Simulation summary

Calculations on AlZrIn6 (P4/mmm) with r2SCAN yield a resistivity from phonons at 300 K (in the basal plane) of 48.89 μΩ cm, a resistivity from phonons at 300 K (along c) of 24.23 μΩ cm, an electron-phonon coupling constant λ of 0.622 and an electrons' mean free path at 300 K of 5.931 nm. Calculations on Mg3Sc2Au2Zn (P-4m2) with OFR2 (remark: doubtful: it includes the strain energy of another functional's geometry) yield a formation energy of -0.48 eV per atom.